Simulation summary

When orthorhombic Li<sub>2</sub>ScTiO<sub>4</sub> (space group Imm2, orthorhombic) is calculated with r2SCAN+U, the electron effective mass m<sub>e</sub>* along the a direction is 0.59 m0, the effective mass of electrons along the crystallographic b axis is 0.73 m0 and the m<sub>e</sub>* along c is 4.3 m0.

When HgAuO2 (space group P-1) is calculated with DFT-r2SCAN, the ΔE<sub>hull</sub> is 55 meV per atom, the E<sub>coh</sub> per atom is 2.64 eV atom⁻¹, the ρ is 11.82 g/cc and the formation enthalpy with spin-orbit coupling is -0.256 eV atom⁻¹.